Calculated properties

## Nb2VW (Fm-3m)
LDA results
electronic DOS in a window of about ±0.2 eV centered on the Fermi energy: 1.201 states/eV per atom
Fermi-surface average of vF: 5.217 10⁵ m/s

## Ru2CoAl3 (P4/mmm)
HSE06 results
electronic DOS in a window of about ±0.2 eV centered on the Fermi energy: 0.352 states/eV per atom
Voigt–Reuss–Hill shear modulus: 132.7 GPa
Hill-averaged Young's modulus: 329.8 GPa
elastic stiffness c11: 387.2 GPa
elastic stiffness c12: 115.5 GPa
elastic stiffness c13: 131.9 GPa

## L12 AgCu3
LAK results
remark: doubtful
electronic DOS in a window of about ±0.2 eV centered on the Fermi energy: 0.335 states/eV per atom
Fermi-surface average of vF: 9.592 10⁵ m/s

## Sc2RuZn2 (I4/mmm)
r2SCAN+D3(BJ) results
remark: doubtful
electronic DOS in a window of about ±0.2 eV centered on the Fermi energy: 0.279 states/eV per atom

## LaP2O4I (P4/mmm)
HSE06 results
electronic DOS in a window of about ±0.2 eV centered on the Fermi energy: 0.194 states/eV per atom

## WIr3 (Pm-3m)
revTPSS results
electronic DOS in a window of about ±0.2 eV centered on the Fermi energy: 0.699 states/eV per atom
Fermi-surface average of vF: 4.592 10⁵ m/s

## CuSn2 (R-3m), using the AuSn2 cell parameters
PBEsol results
electronic DOS in a window of about ±0.2 eV centered on the Fermi energy: 0.502 states/eV per atom
unscreened plasma energy averaged over polarisation directions: 8.229 eV
ab-plane unscreened plasma frequency: 8.675 eV
Drude plasma energy ħω_p along the c axis: 7.254 eV
mean ρ0 × λ over crystal directions: 8.841 10⁻¹⁶ Ω m²
ab-plane ρ × λ: 8.025 10⁻¹⁶ Ω m²

## Au2SnIn (Fm-3m)
rMS-RPBEl results
electronic DOS in a window of about ±0.2 eV centered on the Fermi energy: 0.430 states/eV per atom
Fermi-surface average of vF: 12.99 10⁵ m/s

## Mg2ScSn (P4/mmm), P = 4 GPa
HSE06 results
electronic DOS in a window of about ±0.2 eV centered on the Fermi energy: 0.282 states/eV per atom
Fermi-surface average of vF: 8.165 10⁵ m/s

## ordered Zr0.5Ti0.5Te2 (P2/m), +5.4% shear, axes [010] and [100]
LDA results
electronic DOS in a window of about ±0.2 eV centered on the Fermi energy: 0.354 states/eV per atom
E_strained − E_unstrained: 5.274 meV/atom
shear stress: 1.114 GPa

## SrHgSn (P63mc)
LDA results
electronic DOS in a window of about ±0.2 eV centered on the Fermi energy: 0.194 states/eV per atom

## ordered PbGe0.25Sn0.75 (Amm2)
HSE06 results
electronic DOS in a window of about ±0.2 eV centered on the Fermi energy: 0.116 states/eV per atom

## D1a WNi4
HSE06 results
electronic DOS in a window of about ±0.2 eV centered on the Fermi energy: 0.515 states/eV per atom

## Ni2PtPd (P4/mmm)
HSE06 results
electronic DOS in a window of about ±0.2 eV centered on the Fermi energy: 0.347 states/eV per atom
spin polarisation of the electronic states near the Fermi level: -45.55 %
Voigt–Reuss–Hill shear modulus: 53.37 GPa
Hill-averaged Young's modulus: 145.2 GPa
elastic stiffness c11: 190.1 GPa
elastic stiffness c12: 176.2 GPa

## YNbN2 (P63/mmc)
PBEsol results
electronic DOS in a window of about ±0.2 eV centered on the Fermi energy: 0.021 states/eV per atom

## TaNb3V2C3 (P3m1)
HSE06 results
electronic DOS in a window of about ±0.2 eV centered on the Fermi energy: 0.270 states/eV per atom

## TaPd2 (Immm), +1.2% (001) biaxial strain
r2SCAN results
remark: doubtful: the average over energy may be far from the value at the Fermi level itself, and can even change the other way
electronic DOS in a window of about ±0.2 eV centered on the Fermi energy: 0.568 states/eV per atom

## Au3Ag4 (Immm), +3.6% axial strain along [010] at fixed cross-section
LDA results
electronic DOS in a window of about ±0.2 eV centered on the Fermi energy: 0.253 states/eV per atom

## ZrNbCr4 (F-43m)
PBEsol results
electronic DOS in a window of about ±0.2 eV centered on the Fermi energy: 0.657 states/eV per atom

## LiPtGa (P63/mmc)
PBEsol results
electronic DOS in a window of about ±0.2 eV centered on the Fermi energy: 0.314 states/eV per atom

## InB3Sb2As2 (Amm2), (001)-plane biaxial strain: -4.5%, cell clamped out of plane
PBEsol results
electronic DOS in a window of about ±0.2 eV centered on the Fermi energy: 0.190 states/eV per atom
E_strained − E_unstrained: 51.72 meV/atom
average of the two in-plane principal stresses (tension taken as positive): -10.64 GPa

## LaNiAl3 (I4mm)
optB88-vdW results
electronic DOS in a window of about ±0.2 eV centered on the Fermi energy: 0.574 states/eV per atom

## Pd5Pt (P4/mmm)
HSE06 results
electronic DOS in a window of about ±0.2 eV centered on the Fermi energy: 1.177 states/eV per atom
Voigt–Reuss–Hill shear modulus: 42.94 GPa
Hill-averaged Young's modulus: 119.8 GPa
elastic stiffness c11: 244.5 GPa
elastic stiffness c12: 146.2 GPa
elastic stiffness c13: 177.1 GPa

## WPt2Ni (I4/mmm)
LDA results
electronic DOS in a window of about ±0.2 eV centered on the Fermi energy: 0.705 states/eV per atom
Fermi-surface average of vF: 3.414 10⁵ m/s